Computed values

At the r2SCAN+rVV10 level, PbHgF6 (R-3) shows a ΔEf of -1.9 eV per atom.
According to r2SCAN meta-GGA, Zr5Te4 (I4/m) has a solar absorptance of a flat surface of 50 %, a −Re(ε)/Im(ε) at a wavelength of 800 nm of 0.18, a spectral reflectance at 800 nm of 55 % and a visible light transmittance of a film 10 nm thick of 41 %.
At the r2SCAN+rVV10 level, Li11Ta3O9F4 (Cm) shows a calculated band gap of 2.0 eV.
At the r2SCAN+rVV10 level, Li2ZnTe2 (Ibam) shows a calculated min. direct gap of 1.85 eV.
Experiment gives ZnAl2S4 (Fd-3m) a density of 3.3 g/cm³ (spinel, experimental density). At the HSE06 hybrid DFT level, spinel zinc thioaluminate shows a calculated min. direct gap of 3.50 eV, a crystal density of 3.27 g/cm3 and an E_hull (compound itself excluded from the hull) of -32 meV/atom.
According to r2SCAN+rVV10, Tl3AgI4 (I-43m) has a calculated band gap of 2.1 eV.
At the r2SCAN meta-GGA level, LuCuZnSe3 (Cmc2_1) shows a V/N of 23 Å3/atom.
At the Boltzmann equation in PET-MAD, on a structure that the potential relaxed and DFT didn't level, BaSb2O6 (barium antimonate) (P-31m) (temperature: 300) shows a κC/(κP + κC) at 300 K (phonon BTE, ML potential) of 3 %, a four-phonon scattering rate normalized to the total rate for heat-carrying phonons at 300 K (BTE with MLP force constants) of 7 % and a phonon mean free path at 50% cumulative lattice thermal conductivity at 300 K (BTE, machine-learning potential) of 21.7 nm.